| compound | space group | case | functional | result |
|---|---|---|---|---|
| calcite-type indium(III) borate | R3̄c | N dopant on an O site | the study of a defect (r²SCAN, against HSE06's band edges) | energy of formation of the defect with the Fermi energy at the gap centre, in the growth limit that favours it 2.39 eV |
| Bi2WO6 | Pca21 | Pb on Bi's site | the study of a defect (r²SCAN, against HSE06's band edges) | energy of formation of the defect with the Fermi energy at the gap centre, in the growth limit that favours it 0.57 eV; classical barrier for nonradiative carrier capture 0.20 eV |
| orthorhombic PbCdSb₂As₄P₈ | Pnma | H interstitial | the study of a defect (r²SCAN, against HSE06's band edges) | energy of formation of the defect with the Fermi energy at the gap centre, in the growth limit that favours it 1.44 eV; defect formation energy of interstitial hydrogen in the +1 charge state for EF at the top of the valence band 0.94 eV |
| K2NiF4-type caesium tetrachlorocadmate | I4/mmm | S dopant on a Cl site | the study of a defect (r²SCAN, against HSE06's band edges) | energy of formation of the defect with the Fermi energy at the gap centre, in the growth limit that favours it 1.47 eV; energy of the luminescence band maximum 1.59 eV; classical barrier for nonradiative carrier capture 0.75 eV |
| layered perovskite dipotassium tetrafluorozincate | - | Ba dopant on a K site | the study of a defect (r²SCAN, against HSE06's band edges, with one trapped carrier's self-interaction removed) | energy of formation of the defect with the Fermi energy at the gap centre, in the growth limit that favours it -0.26 eV |
| tetragonal TaRhO₄ | I4₁md | Zr dopant on a Ta site | the study of a defect (r²SCAN, against HSE06's band edges) | energy of formation of the defect with the Fermi energy at the gap centre, in the growth limit that favours it 0.23 eV |
| trigonal MgLi₂O₂ | P3̄m1 | F dopant on an O site | the study of a defect (r²SCAN, against HSE06's band edges) | energy of formation of the defect with the Fermi energy at the gap centre, in the growth limit that favours it 0.19 eV |
| tetragonal Au₂SrO₂ | I4₁/amd | N dopant on an O site | the study of a defect (r²SCAN, against HSE06's band edges) | energy of formation of the defect with the Fermi energy at the gap centre, in the growth limit that favours it 3.13 eV |
| cubic PdK₂H₆ | Fm3̄m | interstitial H | the study of a defect (r²SCAN+rVV10, against HSE06's band edges) | energy of formation of the defect with the Fermi energy at the gap centre, in the growth limit that favours it 0.71 eV |